DFT results

ordered W₀.₅Mo₀.₅Al [Cmmm, no. 65]; RPA@r²SCAN; energy of formation 0.02 eV/atom
Sn₂TeS₆ [P3̄1m, no. 162]; SCAN (remark: doubtful: it includes the strain energy of another functional's geometry); energy of formation -0.31 eV/atom
MoZrS₄ [Cm, no. 8]; r²SCAN+D3(BJ)-ATM; energy of formation -1.23 eV/atom
ordered In₀.₄Al₀.₆N [R3m, no. 160]; PET-OMat-S (machine-learned potential); energy of formation -0.74 eV/atom
Zn₂Co₂Ge [P3̄m1, no. 164]; PET-OMat-S (machine-learned potential); energy of formation -0.08 eV/atom
Ru2CuNi [P4mm]; MACE-MPA-0 (machine-learned potential); energy of formation 0.13 eV/atom
In₃Al₃Ni₂Co₄ [I4/mmm, no. 139]; DFT (r2SCAN); energy of formation -0.17 eV/atom
VMoSb4 [Cm]; DFT (r2SCAN); energy of formation -0.05 eV/atom